formula & space group & system & functional & remark & isotropic HFCC of ²⁹Si [MHz] & anisotropic ²⁹Si hyperfine constant b (A∥ = a + 2b) [MHz] \\
\hline
4H-SiC & P63mc & Re on Si's site, 4H polytype, charge +2, spin 1/2, on the quasi-cubic site of Si, about C1 symmetry, nucleus: Si with 4 C at 1.86 to 1.93 Å, 3.11 Å from the atom with the most spin & PBEsol on HSE06 geometries & the isotropic part lacks core polarization & -32.4 & -2.69 \\
c-silicon & - & Se_Si–Sb_Si, charge 0, spin 1/2, about C3v symmetry, nucleus: Si with 4 Si at 2.36 Å, 3.67 Å from the atom with the most spin, mean of 6 alike & DD-PBE0 on HSE06 geometries & probably depends on the cell's size; the isotropic part lacks core polarization & -13.0 & -0.61 \\
α-quartz silicon dioxide & - & Cu_i–Ga_Si, charge -1, spin 1/2, about C1 symmetry, nucleus: Si with 4 O at 1.64 to 1.72 Å and 1 Cu at 2.34 Å, 2.34 Å from the atom with the most spin & PBEsol on HSE06 geometries & this charge is never the stable one; the isotropic part lacks core polarization & -231 & -15.4 \\
beta-silicon nitride & - & Si_N–Hf_Si, charge 0, spin 1/2, on the N site with 3 Si at a mean 1.74 Å, about C1 symmetry, nucleus: Si with 4 N at 1.71 to 1.73 Å, 5.14 Å from the atom with the most spin & r²SCAN on HSE06 geometries & the isotropic part lacks core polarization & -12.4 & -0.93 \\